First-principles data

Calculations on Pb4CdTeSe4 (space group I4/m) with GFN1-xTB (tight binding) yield a volume per atom of 26.9 Å^3/atom.
With PET-OMat-S (machine-learned potential), we obtain for CdSe2TeZn2 (space group P3m1, #156) a volume per atom of 27.6 Å^3/atom.